Computed values

An O atom (bonded to 1 In, 1 Ga and 1 Zn at 1.81 to 2.08 Å) in amorphous InGaZnO4 of low density (5.24 g/cm³) (defect-free, quenched sample 1) was studied in r2SCAN with semicore states (remark: such values missed their lab check; a learned potential made the glass), where its ¹⁷O C_Q equals -4.71 MHz.